ordered HfSe<sub>1.5</sub>S<sub>0.5</sub>, 2D sheet
functional: HSE
remark: doubtful: it includes the strain energy of another functional's geometry
E<sub>mix</sub> (reference: HfS<sub>2</sub> and HfSe<sub>2</sub> sheets of the same type): 1.879 meV/atom

ordered HfSe<sub>0.5</sub>S<sub>1.5</sub>, 2D sheet
functional: PET-OMAD-S (machine-learned potential)
E<sub>mix</sub> (reference: HfS<sub>2</sub> and HfSe<sub>2</sub> sheets of the same type): -0.518 meV/atom